When L10 FeNi (+3% uniaxial strain parallel to [001]) is calculated with revPBE, the near-Fermi-level density of states (DOS, window half-width ≈ 0.2 eV) is 0.657 states/eV per atom, the mean carrier speed at the Fermi energy is 4.606 10⁵ m/s, the spin polarisation of the electronic states near the Fermi level is -50.05 %, the largest atomic spin magnetic moment is 2.703 μ_B, the elastic strain energy is 6.674 meV per atom and the uniaxial stress σ (positive in tension) is 5.282 GPa. In experiments on unstrained Fe0.5Ni0.5 (alloy, Fm-3m), the ordered moment is 2.54 μB (single crystal, for Fe, 300 K, disordered, neutron scattering).

When trinickel disulphide (R32, no. 155) is calculated with RPBE+SOC, the near-Fermi-level density of states (DOS, window half-width ≈ 0.2 eV) is 0.389 states/eV per atom.

We ran r2SCAN meta-GGA on Ti2TaRu3 (P4/mmm) (remark: doubtful) and found that its near-Fermi-level density of states (DOS, window half-width ≈ 0.2 eV) is 0.438 states/eV per atom.

We ran r2SCAN meta-GGA on B4CoFe3 (Pm, no. 6) (+1% uniaxial strain parallel to [001]) and found that its near-Fermi-level density of states (DOS, window half-width ≈ 0.2 eV) is 0.573 states/eV per atom, its spin polarisation of the electronic states near the Fermi level is -29.35 %, its largest atomic spin magnetic moment is 2.096 μ_B, its elastic strain energy is 0.691 meV per atom and its uniaxial stress σ (positive in tension) is 2.953 GPa.

We ran DFT-LDA on hcp elemental thallium (external pressure of 4.5 GPa) and found that its near-Fermi-level density of states (DOS, window half-width ≈ 0.2 eV) is 0.406 states/eV per atom, its mean carrier speed at the Fermi energy is 11.80 10⁵ m/s, its directionally averaged bare plasma frequency is 8.225 eV, its free-carrier plasma energy in the ab plane is 7.703 eV, its free-carrier plasma energy in the c direction is 9.181 eV and its ρ_0λ averaged over transport directions is 10.04 10⁻¹⁶ Ω m².

We ran revTPSS on Al2Cu5Ni (R-3m, no. 166) and found that its near-Fermi-level density of states (DOS, window half-width ≈ 0.2 eV) is 0.316 states/eV per atom.

When CHf2N2Nb (I4mm, no. 107) (at the lattice parameters of Hf2ZrCN2) is calculated with DFT (PBE), the near-Fermi-level density of states (DOS, window half-width ≈ 0.2 eV) is 0.306 states/eV per atom.

We ran DFT (PBEsol) on Hg4SeSnTe4 (R3m, no. 160) (at the lattice parameters of Pb4SnSeTe4) (remark: doubtful) and found that its near-Fermi-level density of states (DOS, window half-width ≈ 0.2 eV) is 0.424 states/eV per atom.

When In3Ni2 (P-3m1, no. 164) (-1% isotropic strain within the (0001) plane) is calculated with DFT-LDA, the near-Fermi-level density of states (DOS, window half-width ≈ 0.2 eV) is 0.320 states/eV per atom and the half-trace of the in-plane stress tensor (compression negative) is -2.388 GPa.

When awaruite (FeNi3) is calculated with DFT (PBEsol), the near-Fermi-level density of states (DOS, window half-width ≈ 0.2 eV) is 0.757 states/eV per atom, the mean carrier speed at the Fermi energy is 2.875 10⁵ m/s, the spin polarisation of the electronic states near the Fermi level is -58.88 %, the largest atomic spin magnetic moment is 2.828 μ_B and the total-energy difference E − E_R-3m is -73.36 meV per atom. In the lab, it shows an ordered moment of 2.97 μB (Cu3Au type, for Fe, ordered, neutron diffraction).

When AlAuTe2 (P-3m1, no. 164) is calculated with r2SCAN meta-GGA, the near-Fermi-level density of states (DOS, window half-width ≈ 0.2 eV) is 0.326 states/eV per atom and the mean carrier speed at the Fermi energy is 6.192 10⁵ m/s.

We ran r2SCAN meta-GGA on CaGe2MgSi2 (R3m, no. 160) (-4.5% uniaxial strain parallel to [1-100]) and found that its near-Fermi-level density of states (DOS, window half-width ≈ 0.2 eV) is 0.161 states/eV per atom.

When Mn6IrNiN2 (Fm-3m) is calculated with PBE+rVV10L, the near-Fermi-level density of states (DOS, window half-width ≈ 0.2 eV) is 1.086 states/eV per atom, the spin polarisation of the electronic states near the Fermi level is 26.36 % and the largest atomic spin magnetic moment is 2.734 μ_B.

When BiTe3 (R3m, no. 160) is calculated with DFT (PBEsol), the near-Fermi-level density of states (DOS, window half-width ≈ 0.2 eV) is 0.685 states/eV per atom and the mean carrier speed at the Fermi energy is 7.170 10⁵ m/s.

We ran revTPSS on PdNi (R-3m) and found that its near-Fermi-level density of states (DOS, window half-width ≈ 0.2 eV) is 1.308 states/eV per atom, its mean carrier speed at the Fermi energy is 3.220 10⁵ m/s, its spin polarisation of the electronic states near the Fermi level is -74.28 % and its largest atomic spin magnetic moment is 0.825 μ_B.

When CaCuAlSb2 (P3m1) is calculated with DFT (PBE), the near-Fermi-level density of states (DOS, window half-width ≈ 0.2 eV) is 0.100 states/eV per atom.

We ran DFT (PBE) on O4TaTi (I-4m2, no. 119) and found that its near-Fermi-level density of states (DOS, window half-width ≈ 0.2 eV) is 0.691 states/eV per atom, its spin polarisation of the electronic states near the Fermi level is 88.95 % and its largest atomic spin magnetic moment is 0.653 μ_B.

We ran DFT (PBEsol) on As4CaNi4Sr (C2/m, no. 12) (+3% [100] uniaxial strain, lateral dimensions fixed) and found that its near-Fermi-level density of states (DOS, window half-width ≈ 0.2 eV) is 0.554 states/eV per atom, its elastic strain energy is 5.422 meV per atom and its uniaxial stress σ (positive in tension) is 3.398 GPa.

We ran LAK on Ba2O6RuTa (P4/mmm, no. 123) and found that its near-Fermi-level density of states (DOS, window half-width ≈ 0.2 eV) is 0.198 states/eV per atom, its spin polarisation of the electronic states near the Fermi level is -85.78 % and its largest atomic spin magnetic moment is 0.791 μ_B.

We ran DFT (PBE) on HfTiNbN3 (P3m1) and found that its near-Fermi-level density of states (DOS, window half-width ≈ 0.2 eV) is 0.375 states/eV per atom.

We ran DFT (PBE) on Ti2NbCo2Al3 (Pmm2) and found that its near-Fermi-level density of states (DOS, window half-width ≈ 0.2 eV) is 0.865 states/eV per atom, its spin polarisation of the electronic states near the Fermi level is 13.22 % and its largest atomic spin magnetic moment is 0.681 μ_B.

We ran WC on La2RuMnO6 (Fm-3m) and found that its near-Fermi-level density of states (DOS, window half-width ≈ 0.2 eV) is 0.273 states/eV per atom, its spin polarisation of the electronic states near the Fermi level is -25.26 % and its largest atomic spin magnetic moment is 2.417 μ_B.

We ran DFT-LDA on AlCo2Ir (Immm, no. 71) (-1.5% uniaxial strain parallel to [100]) (remark: doubtful: the average over energy may be far from the value at the Fermi level itself, and can even change the other way) and found that its near-Fermi-level density of states (DOS, window half-width ≈ 0.2 eV) is 1.092 states/eV per atom.

We ran r2SCAN meta-GGA on MoCrSe6 (Pm) (remark: doubtful) and found that its near-Fermi-level density of states (DOS, window half-width ≈ 0.2 eV) is 0.183 states/eV per atom.

We ran DFT (PBEsol) on ordered W0.5Mo0.5 (Ama2, no. 40) (+2.4% isotropic strain within the (010) plane) and found that its near-Fermi-level density of states (DOS, window half-width ≈ 0.2 eV) is 0.529 states/eV per atom, its elastic strain energy is 24.66 meV per atom and its half-trace of the in-plane stress tensor (compression negative) is 10.31 GPa.

When CGe7 (P-43m, no. 215) is calculated with DFT (PBE), the near-Fermi-level density of states (DOS, window half-width ≈ 0.2 eV) is 0.095 states/eV per atom, the G_H is 48.15 GPa, the modulus of elasticity (Hill average) is 117.8 GPa, the c11 is 119.9 GPa, the c12 is 46.65 GPa and the c44 is 57.83 GPa.

We ran r2SCAN+SOC on Al6TiW (P4/mmm, no. 123) and found that its near-Fermi-level density of states (DOS, window half-width ≈ 0.2 eV) is 0.256 states/eV per atom.

When CuPt-ordered GaSb0.5As0.5 (R3m, no. 160) is calculated with DFT (PBEsol) (remark: doubtful), the near-Fermi-level density of states (DOS, window half-width ≈ 0.2 eV) is 0.026 states/eV per atom.

When AuCo2CuSn2 (P-3m1, no. 164) is calculated with r2SCAN meta-GGA, the near-Fermi-level density of states (DOS, window half-width ≈ 0.2 eV) is 0.684 states/eV per atom.

When CoCuP (P-62m, no. 189) is calculated with r2SCAN+rVV10, the near-Fermi-level density of states (DOS, window half-width ≈ 0.2 eV) is 0.675 states/eV per atom.

When Ba2HfCrO6 (P4/mmm) is calculated with DFT (PBE), the near-Fermi-level density of states (DOS, window half-width ≈ 0.2 eV) is 0.386 states/eV per atom, the spin polarisation of the electronic states near the Fermi level is 100 % and the largest atomic spin magnetic moment is 1.945 μ_B.

When ZrAg5Sn2 (Pmm2) is calculated with LAK, the near-Fermi-level density of states (DOS, window half-width ≈ 0.2 eV) is 0.430 states/eV per atom.